{"formula": "reaction Al(acac)Cl* → Al(acac)* + Cl* on Al-terminated Ni2Al3(10-11)", "case": "acac: acetylacetonate", "xc": "rev-vdW-DF2", "remark": "the saddle has no imaginary mode on a rigid slab", "TS Al···Cl distance (bond cleavage) [Å]": 2.56, "net Bader charge on the adsorbate in the activated complex [e]": -2.17, "ZPE difference between transition state and initial state [eV]": -0.03}